Computed values

We ran DFT (r2SCAN) on a Ga atom (bonded to 4 O at 1.80 to 1.89 Å) (the 2nd highest in coupling of 3 such) in amorphous oxide of Ga and Zn in the atomic ratio 5:1 (quenched structure 7, no defects) (remark: such values missed their lab check; a learned potential made the glass) and found that its quadrupole interaction constant C_Q of the ⁷¹Ga nucleus is 21.4 MHz and its quadrupolar asymmetry is 0.27.

When an ordered monolayer of the carboxylic acid C9H18O2 (R-COOH → RCOO* + ½ H2, R = octyl) on bare Ir(111) (4.49 molecules per nm², 2 per cell) is calculated with rev-vdW-DF2 (remark: this kind of calculation missed its lab check), the monolayer thickness (top atom of the uncoated surface to top atom of the molecules, excluding H) is 11.4 Å.

We ran CCSD(T)//ωB97X-D3(BJ) on the gas-phase dissociative ionization e⁻ + BCl2(acac) → BCl(acac) + Cl⁺ + 2 e⁻ (acac: acetylacetonato) (remark: not checked against measurements) and found that its 0 K thermochemical limit for the reaction is 16.20 eV.

We ran DFT (r2SCAN) on a Zn atom (bonded to 4 O; 3.72 Å from the defect) at an O vacancy with one H 2.8 Å away (charge -1; as H on metal; the missing O was bonded to 3 Ga; the metals nearest to the vacant site are Ga at 1.5 Å, Ga at 1.6 Å, Ga at 2.5 Å, Zn at 3.3 Å and Zn at 3.7 Å) in amorphous oxide of Ga and Zn in the atomic ratio 1:2 (remark: not checked against measurements; a learned potential made the glass; metals trap two of the electrons, and in HSE06 such forms are almost never as stable as charge +1; without the cell's charged background, about 0.2 eV higher per unit of positive charge; with the core hole its sign may differ) and found that its initial-state chemical shift of the Zn 1s binding energy from its mean in the defect-free film is -0.29 eV and its Zn 1s binding energy shift in the initial-state approximation, relative to the same atom without the defect is -0.28 eV.

We ran hybrid DFT (HSE06) on a Si atom (bonded to 4 O at 1.56 to 1.81 Å; 3.0 Å from the defect's centre; 4.8 Å into the amorphous SiO2 from the interface at the C face (000-1) of 4H-SiC) at an O vacancy (charge +2; 2.5 Å into the amorphous SiO2 from the interface at the C face (000-1) of 4H-SiC) in a stack of SiO2 on the polar planes of SiC (4H polytype) (remark: one small model of the interface; atoms move off their sites) and found that its ground-state intrinsic atomic orbital charge q_IAO of Si is 1.83 e.

When the aqueous cleavage of the Ge-Si bond of GeH2(OH)-SiH3 (a cluster model of SiGe) by OH⁻ with N(CH3)4⁺ (3 further explicit waters, etchant at 1 mol/L, its parts already together, associative path) is calculated with ωB97M-V/SMD//B3LYP-D4 (remark: this method missed its lab check), the free energy of the product complex with respect to the isolated reactants at 25 °C is -10.3 kJ/mol.

When Sn_Si at the (131) twin boundary in C54 TiSi2 (boundary solute density of one atom per 0.73 nm², a, b and c assigned from shortest to longest axis) is calculated with RPBE (remark: not checked against measurements), the segregation energy at the most stable site, relative to a substitutional site in bulk TiSi2 (negative = favorable segregation) is -0.13 eV.

When the Co_Ge defect in rutile GeO2 (spin magnetic moments of 0 and 1 μB in charge states -1 and -2, respectively, metastable in charge state -2) is calculated with HISS + one-dimensional multiphonon theory with HSE06 coupling (remark: a lower electronic state was found; a real capture probably passes through an excited state; such values missed their lab check badly, and real capture can be far faster), the electron capture cross section by direct multiphonon emission at 300 K for the defect in charge state -1 is 1e-16 cm².

When a nearest-neighbor Hf_Si–Hf_Si pair in α-quartz SiO2 (charge -1, spin 1/2, about C1 symmetry, nucleus: Hf with 4 O at 1.95 to 1.98 Å, part of the defect and with the most spin) is calculated with PBEsol on HSE06 geometries, the Voronoi atomic spin population ρ is 0.364 electrons.

We ran RPBE//rev-vdW-DF2 on the reaction Al(N(CH3)2)2* + ZrI4* → Al(N(CH3)2)2I* + ZrI3* on Al-terminated D023-ZrAl3(110) and found that its activation energy relative to the separately adsorbed reactants is 0.60 eV.

We ran r²SCAN on HSE06 geometries on Hf on Al's site next to Si on Al's site in alpha-Al2O3 (R-3c) (charge +1, spin 1/2, about C3 symmetry) (remark: this charge is never the stable one) and found that its total spin population on the Al atoms is 0.02 electrons, its total spin population on the Hf atoms is 0.12 electrons, its total spin population on the O atoms is 0.44 electrons and its total spin population on the Si atoms is 0.42 electrons.

We ran LDA on r²SCAN+rVV10 geometries on a free-standing (-111) film of 6 cation layers cut from monoclinic (P21/c) HfO2 (with 2 H2O taken up on each face, doped with 2 Al for Hf and 1 O vacancy per 44 Å² cell, dopants in the outermost cation layer) (remark: not checked against measurements; includes a lasting rearrangement of the host) and found that its Al incorporation energy with corundum as the source and monoclinic HfO2 as the sink is 0.445 eV per Al.

We ran PBE0-D3(BJ)//ωB97X-D3(BJ) on the gas-phase dissociative ionization e⁻ + PdCl2(cod) → PdCl(cod) + Cl⁺ + 2 e⁻ (cod: 1,5-cyclooctadiene) (remark: not checked against measurements) and found that its 0 K thermochemical limit for the reaction is 15.90 eV.

We ran r²SCAN+rVV10 on r²SCAN geometries on an interstitial Pt impurity in hydrogenated silicon carbonitride dielectric (amorphous SiCN:H, [H] = 39 at.%) (charge state q = 0, lowest-energy site per supercell, averaged over supercells) (remark: not checked against measurements; the glass is a bond-switching model) and found that its solution energy relative to bulk Pt is 0.68 eV and its E_sol vs. isolated Pt atom is -5.43 eV.

When the Ir_Al defect in 2H-AlN (net spin moment: 1 μB for charge -3, 0 μB for charge -4) is calculated with HISS (remark: an unsure charge correction; such barriers missed their lab check, and real ones can be far lower), the classical electron capture barrier at charge -3 from the configuration coordinate diagram is 0.07 eV and the Marcus barrier for electron capture in charge state -3 is 0.07 eV.

When a nearest-neighbor Sc_Zr–Cl_O pair in m-ZrO2 (charge +1, spin 1/2, on the O site with 3 Zr at a mean 2.09 Å, about C1 symmetry, nucleus: Zr with 7 O at 2.06 to 2.26 Å, 2.26 Å from the atom with the most spin) is calculated with DD-PBE0 on HSE06 geometries (remark: this charge is never the stable one; the isotropic part lacks core polarization), the b(⁹¹Zr) (axial hf coupling, A∥ = a + 2b) is 0.34 MHz.

We ran HSE06 ΔSCF on r²SCAN geometries on an In atom (neighbours O at 2.05, 2.06, 2.07 and 2.11 Å; nearest metal In at 3.32 Å; 2.23 Å from the defect) at an O vacancy (charge +2; the missing O was bonded to 3 In; nearest metals In at 2.1 Å, In at 2.2 Å, In at 2.5 Å, In at 3.4 Å and In at 3.8 Å) in am-In2O3 (remark: not checked against measurements; a learned potential made the glass; without the cell's charged background, about 0.2 eV higher per unit of positive charge) and found that its In 3d core-level binding energy shift relative to the In average in the defect-free film is 0.73 eV.

We ran r²SCAN-D4//ωB97X-D3(BJ) on the gas-phase insertion reaction of SiF2 with Ta(CH3)3Cl2 giving Ta(SiClF2)(CH3)3Cl (remark: the same calculation in ωB97M-V missed its lab check on transition metals' reaction enthalpies) and found that its enthalpy of reaction at 298 K is -89.1 kJ/mol.

When the gas-phase ligand exchange Pt(CH3)2(cod) + AlH(CH3)2 → PtH(CH3)(cod) + Al(CH3)3 (cod: 1,5-cyclooctadiene) is calculated with ωB97M-V//ωB97X-D3(BJ) (remark: not checked against measurements), the enthalpy of reaction at 298 K is -40.3 kJ/mol, the ΔG_rxn (100 °C, 1 bar) is -44.0 kJ/mol, the ΔG_rxn (200 °C, 1 bar) is -44.7 kJ/mol, the ΔG_rxn (300 °C, 1 bar) is -45.3 kJ/mol and the ΔG_rxn (400 °C, 1 bar) is -45.9 kJ/mol.

We ran rev-vdW-DF2 on the reaction Si2Cl6* → SiCl2SiCl3* + Cl* on Si-terminated PtSi(011) (axes b < a < c) precovered with 3.8 CH2CHCH2 per nm² (1.58 nm² surface supercell) (remark: the barrier may be too high, as the path starts above the reactants' lowest state; the barrier may be too low, as DFT didn't follow the whole path) and found that its transition-state Si–Cl bond length for the bond being broken is 2.53 Å, its magnitude of the imaginary vibrational wavenumber at the saddle point, slab kept rigid is 102 1/cm, its total net Bader charge of the adsorbed species in the TS geometry is -0.68 e and its ZPE correction to the forward barrier is -0.05 eV.

We ran DFT (PBEsol) on the band of the Hf-N stretch of N bonded to two C and Hf (mixed with the rock of CH3 bonded to C; the highest in wavenumber of 3 such; one mode per cell) at the reacting site after the step O-H* + Hf(NEtMe)4 → O-Hf(NEtMe)3* + HNEtMe on Ge(100)-(2×1):H,OH (one of each per dimer, OH at the same end of every dimer in a row) (1.3 nm² supercell) (remark: not checked against measurements; the product may have lower forms; rough, from few k-points) and found that its infrared band strength per cell, summed over the two in-plane axes is 35 km/mol.

We ran DFT (r2SCAN) on one impact of a neutral 15 eV Ar atom on chlorinated monoclinic-phase HfO2(-111), 2.3 nm⁻² terminal Cl plus 6.9 nm⁻² bridging Cl (incident along the normal, aimed at a point 0.1 Å from the highest atom, which is Cl, on a line that passes 0.07 Å from Cl 2.1 Å above the top and 0.70 Å from Hf 0.2 Å below the top, slab at 0 K, at the moment of the greatest force on the projectile) (remark: not checked against measurements; one trajectory, not a mean) and found that its potential energy referenced to the undisturbed surface and a distant projectile is 7.93 eV.

We ran r²SCAN+rVV10 on the etch step (*O)(*Si)(*SiCl)SiCl + Cl(g) → Si-Cl-Si, with the radical bridging the two atoms whose bond has parted (Cl• breaking the Si-Si dimer bond; O inserted in one of its back bonds) on Si(100) 2×1 with both atoms of every dimer bearing one Cl (surface unit cell of 1.18 nm²) (remark: its electronic state is in doubt; without the halogen atom's spin-orbit coupling) and found that its reaction ZPE change, ΔZPE_rxn (product minus separated reactants) is 0.04 eV.

When the fcc Rh(001) / 6.9 F atoms per nm² / fcc Rh(001) junction (listed from the bottom up, close-packed rows parallel) is calculated with r²SCAN + Landauer transport (remark: this method missed its lab check on sharp joins of pure metals; an idealized interface; it has moments that may be an artifact), the resistance–area product (RA) is 0.378 fΩ m², the mean electron reflectivity is 47.2 % and the area-normalised Landauer conductance, G/A is 1.250 ×10¹⁵ S/m².